PbBeZn2S4 (P3m1) was studied in hybrid DFT (HSE06), where its computed smallest valence-to-conduction band gap at the same k-point equals 1.887 eV.

Ba<sub>3</sub>Sr<sub>4</sub>O<sub>7</sub> (Immm) (uniaxial [001] strain of -2.4%) was studied in rigid-ion Morse (force field), where its total energy per atom referenced to zero strain equals 2.481 meV per atom and its axial stress under uniaxial loading (tensile positive) equals -1.764 GPa.

Ba2Rh2Si5Ge (Amm2) was studied in DFT (r2SCAN), where its calculated density equals 5.847 g/cm³, its average nearest-neighbor distance ⟨d<sub>NN</sub>⟩ equals 2.621 angstrom, its unit-cell edge length a equals 6.181 angstrom, its lattice constant b equals 6.178 angstrom, its c-axis length equals 10.31 angstrom and its mean interatomic distance between germanium and its 4 nearest neighbouring atoms equals 2.726 angstrom.

Within WC, Nb<sub>2</sub>CrMn (Fm-3m) is found to have a near-Fermi-level density of states (DOS, window half-width ≈ 0.2 eV) of 0.812 states/eV per atom and an average Fermi velocity of 3.928 10⁵ m/s.